orthorhombic TiNiGe (210) surface (Pnma) | the study of adsorption in HSE06+D4 (starting from r2SCAN's structures) | adsorption energy ΔE_O calculated with HSE06+D4: -1.13 eV | adsorption energy ΔE_N calculated with HSE06+D4: -1.16 eV | difference in adsorption energies ΔE_ads(N) − ΔE_ads(O) from D4-corrected HSE06: -0.03 eV